compound; case; functional; remark; change in the ferromagnetic slab's spin moment on coating [μB per molecule]
bare Co(0001); ordered monolayer of the alcohol C8H18O (R-OH → RO* + ½ H2, R = octyl), 4.76 molecules per nm², 1 per cell; optB88-vdW on rev-vdW-DF2 geometries; "not checked against measurements; uncertain by about 0.2 μB"; -0.1